Calculated properties

## Ti₂RhGa (space group P4/mmm, No. 123)
r2SCAN results
on-site magnetic moment m_Ti: 0.55 μ_B
on-site magnetic moment m_Rh: 0.03 μ_B

## LaZrAu₂Ga₂ (space group P-6m2, No. 187)
r2SCAN results
on-site magnetic moment m_La: 0.13 μ_B
on-site magnetic moment m_Zr: 0.18 μ_B

## TiMnCo₂Ir₂In₂ (space group P-4m2, No. 115)
r2SCAN results
on-site magnetic moment m_Ti: -0.42 μ_B
on-site magnetic moment m_Mn: 3.66 μ_B
on-site magnetic moment m_Co: 1.43 μ_B
on-site magnetic moment m_Ir: 0.06 μ_B

## SrPuCl₄ (space group C2/c, No. 15)
r²SCAN+rVV10 results
on-site magnetic moment m_Pu: 5.37 μ_B

## CrMoF₆ (space group R-3, No. 148)
r²SCAN+U results
on-site magnetic moment m_Cr: 2.38 μ_B
on-site magnetic moment m_Mo: -1.75 μ_B

## Fe₁₄RhIr (space group P4/mmm, No. 123)
r2SCAN results
on-site magnetic moment m_Rh: 0.92 μ_B
on-site magnetic moment m_Ir: 0.72 μ_B

## CaRhP₂O₇ (space group Imma, No. 74)
r2SCAN results
on-site magnetic moment m_Rh: 0.20 μ_B

## CaMgIr4 (space group F-43m)
r2SCAN results
on-site magnetic moment m_Ir: 0.24 μ_B

## Ir₂NiSi (space group I4/mcm, No. 140)
r2SCAN results
on-site magnetic moment m_Ir: 0.09 μ_B
on-site magnetic moment m_Ni: 0.40 μ_B

## V2Co4Ni3 (space group C2/m)
r2SCAN results
on-site magnetic moment m_V: -0.89 μ_B

## Ba₃CeTiS₆ (space group R-3c, No. 167)
r²SCAN+rVV10 results
on-site magnetic moment m_Ce: 0.97 μ_B

## EuYbCu2Sb2 (space group P-3m1)
r2SCAN results
on-site magnetic moment m_Eu: 6.90 μ_B
on-site magnetic moment m_Yb: -0.06 μ_B

## Ba₄CuRe₂O₁₂ (space group C2/m, No. 12)
r2SCAN results
on-site magnetic moment m_Cu: 0.69 μ_B

## K₄MnO₄ (space group P-1, No. 2)
r²SCAN+U results
on-site magnetic moment m_Mn: 2.40 μ_B

## Ta₄Cr₃Fe (space group Pmmm, No. 47)
r2SCAN results
on-site magnetic moment m_Fe: -0.80 μ_B

## Pu2N2Te (space group I4/mmm)
r2SCAN results
on-site magnetic moment m_Pu: 3.73 μ_B
on-site magnetic moment m_N: -0.31 μ_B
on-site magnetic moment m_Te: -0.17 μ_B

## Co2Ni (space group C2/m)
r2SCAN results
on-site magnetic moment m_Ni: 0.72 μ_B

## Na₃Bi₂MnS₆ (space group C2/m, No. 12)
r2SCAN results
on-site magnetic moment m_Mn: 3.78 μ_B

## RbMo₂PoO₈ (space group C2/c, No. 15)
r2SCAN results
on-site magnetic moment m_Mo: 0.20 μ_B
on-site magnetic moment m_Po: 0.04 μ_B

## V₂Co₅GaB₂ (space group P4/mbm, No. 127)
r2SCAN results
on-site magnetic moment m_V: 0.74 μ_B
on-site magnetic moment m_Ga: -0.03 μ_B
on-site magnetic moment m_B: -0.06 μ_B

## TiMnSn (space group P6₃/mmc, No. 194)
r2SCAN results
on-site magnetic moment m_Ti: -1.28 μ_B
on-site magnetic moment m_Mn: 3.60 μ_B

## ZnInTiF6 (space group C2/c)
r²SCAN+U results
on-site magnetic moment m_Ti: 0.73 μ_B

## NaNpCl₆ (space group C2/m, No. 12)
r²SCAN+rVV10 results
on-site magnetic moment m_Np: 2.15 μ_B

## Sc₈NiAu₂ (space group C2/m, No. 12)
r2SCAN results
on-site magnetic moment m_Ni: 0.53 μ_B